{"formula": "ordered W0.5Mo0.5Si2", "sg": "C2/m", "xc": "DFT-PBE", "DOS near EF (about ±0.4 eV) [states/eV per atom]": 0.123}
{"formula": "Co3NiSi8", "sg": "I4/mmm", "case": "O_{i}^{0}, 24-site supercell", "xc": "DFT (r2SCAN)", "DOS near EF (about ±0.4 eV) [states/eV per atom]": 0.221}
{"formula": "Re2B", "sg": "I4/mcm", "case": "Fe substituting for Re, 1 in 16", "xc": "DFT (LDA)", "DOS near EF (about ±0.4 eV) [states/eV per atom]": 0.528}
{"formula": "TaNbC2", "sg": "P4/mmm", "case": "N substituting for C (next to 4 Nb and 2 Ta), 1 in 16", "xc": "TPSS", "DOS near EF (about ±0.4 eV) [states/eV per atom]": 0.322}
{"formula": "ordered Zr0.25Ti0.75Si2", "sg": "Amm2", "xc": "DFT (r2SCAN)", "DOS near EF (about ±0.4 eV) [states/eV per atom]": 0.264}
{"formula": "ordered In1.5Al1.5N2P", "sg": "P3m1", "case": "Ge_{Al} (next to 3 N), x_Ge = 16.7%", "xc": "DFT (r2SCAN)", "DOS near EF (about ±0.4 eV) [states/eV per atom]": 0.098}
{"formula": "HfSc3N4", "sg": "Pm-3m", "case": "C_{N} (next to 2 Hf and 4 Sc), 1/16 substitution", "xc": "DFT (r2SCAN)", "DOS near EF (about ±0.4 eV) [states/eV per atom]": 0.129}
{"formula": "TiNbSi4", "sg": "F222", "case": "Zn substituting for Si (14-fold site), 25% Zn", "xc": "DFT (LDA)", "DOS near EF (about ±0.4 eV) [states/eV per atom]": 0.553}
{"formula": "Ta3Mo2C5", "sg": "C2/m", "case": "Nb substituting for Ta (site 1 of 2), 1 in 9", "xc": "DFT (LDA)", "remark": "doubtful: the cells may differ in a second way, such as a distortion that only some of them made, so their differences needn't come from the stated change", "DOS near EF (about ±0.4 eV) [states/eV per atom]": 0.376}
{"formula": "Au3Ag2Cu7", "sg": "P-4m2", "case": "Mn_{Cu} (site 2 of 4), x_Mn = 14.3%", "xc": "WC", "DOS near EF (about ±0.4 eV) [states/eV per atom]": 0.359, "spin polarization P close to the Fermi level [%]": -27.42, "M_tot per cell [Bohr magnetons]": 4.235, "maximum spin magnetic moment on a single atom [Bohr magnetons]": 3.890}
{"formula": "HfSTe", "sg": "P21/m", "xc": "rev-vdW-DF2", "DOS near EF (about ±0.4 eV) [states/eV per atom]": 0.152}
{"formula": "ZrSiO", "sg": "P4/nmm", "xc": "LAK", "DOS near EF (about ±0.4 eV) [states/eV per atom]": 0.173}
{"formula": "Sr2TiTaO6", "sg": "P4/mmm", "xc": "DFT-PBE", "DOS near EF (about ±0.4 eV) [states/eV per atom]": 0.217}
{"formula": "NbWSe3Te", "sg": "P3m1", "case": "I_{Se} (site 2 of 3), 1/12 substitution", "xc": "DFT (LDA)", "remark": "doubtful: the average over energy may be far from the value at the Fermi level itself, and can even change the other way", "DOS near EF (about ±0.4 eV) [states/eV per atom]": 0.369}
{"formula": "HfZrTiN3", "sg": "Imm2", "case": "V_{Ti}^{0}, 30-site supercell", "xc": "DFT-PBEsol", "DOS near EF (about ±0.4 eV) [states/eV per atom]": 0.292}
{"formula": "ordered Na0.5Li0.5Ba3N", "sg": "P-6m2", "xc": "WC", "DOS near EF (about ±0.4 eV) [states/eV per atom]": 0.663}